First-principles data

zinc blende indium(III) phosphide, S–vacancy defect pair (S$_\text{P}$–Va$_\text{In}$), q = -2 | r2SCAN (remark: such values missed their lab check, which had only other elements; one k-point can split like atoms by about 0.3 eV) | initial-state P 2p BE shift vs. the perfect crystal (avg. of 3 atoms, 2.9 Å from defect center) -1.00 eV | initial-state In 3d BE shift vs. the perfect crystal (avg. of 3 atoms, 3.2 Å from defect center) -0.13 eV | initial-state In 3d BE shift vs. the perfect crystal (avg. of 2 atoms, 4.2 Å from defect center) -0.61 eV | initial-state In 3d BE shift vs. the perfect crystal (avg. of 4 atoms, 4.3 Å from defect center) -0.61 eV | initial-state In 3d BE shift vs. the perfect crystal (avg. of 3 atoms, 5.1 Å from defect center) -0.64 eV